Simulation summary

PBEsol+D3(BJ) gives Ga2SeS (space group P63mc) (-1.5% biaxial strain in the (0001) plane, other dimensions held) a calculated band gap of 1.07 eV.